First-principles data

We ran DFT (PBEsol) on the (112̄0) rhombohedral Al₂NP surface (space group R3̄m) (9.4 Å thick film) and found that its density of states within about 0.2 eV of the Fermi energy is 0.128 states/eV per atom.

When a neutral S interstitial in TiS (space group P63/mmc) (36-atom cell, S-rich) is calculated with DFT (PBE) (remark: doubtful: it includes the strain energy of another functional's geometry), the formation energy E_f is 4.37 eV.

When monoclinic VSnS₄ (space group P2/m) is calculated with PBE+D3(BJ) (remark: without LO-TO splitting), the ω_max(Γ) is 334 cm^-1.

We ran SCAN on the (001) NaCl-type tin monotelluride surface (9.6 Å thick film) (remark: doubtful: it includes the strain energy of another functional's geometry) and found that its E_surf is 0.25 J/m2.